{"formula": "orthorhombic SnS", "sg": "Ama2", "xc": "rev-vdW-DF2", "net magnetic moment μ [Bohr magnetons per atom]": 0.00}
{"formula": "tetragonal LuTaO4", "sg": "I41/a", "xc": "DFT (r2SCAN)", "D_calc [g/cc]": 9.80, "energy relative to competing phases [meV atom⁻¹]": 14, "E_coh per atom [eV per atom]": 7.45, "experiment": "LuTaO4 (phase not stated): density = 9.75 g/cm³"}